First-principles data

- MgVICl3 (P2/m): r2SCAN+U largest atomic moment 2.40 μB, magnetisation 0.00 T, lead of parallel spins over the best other order -115 meV per magnetic atom
- Gd4BiO4Br (Pmmn): r2SCAN+rVV10 largest atomic moment 6.84 μB, magnetisation 0.00 T, size of the spin polarisation at Fermi level 0.0 %, lead of parallel spins over the best other order -6 meV per magnetic atom